Computed values

According to HSE06, GeSiON$_{2}$ in Cm has a computed energy band gap of 5.3 eV.